Calculated properties

SrSb<sub>3</sub> (strontium antimonide) (space group C2/m, No. 12)
functional: DFT-HSE06
remark: doubtful: it includes the strain energy of another functional's geometry
E<sub>form</sub>: -0.50 eV atom⁻¹

aluminum thiophosphate (space group I-4, No. 82)
functional: MS-PBEl
remark: doubtful: it includes the strain energy of another functional's geometry
E<sub>form</sub>: -0.57 eV atom⁻¹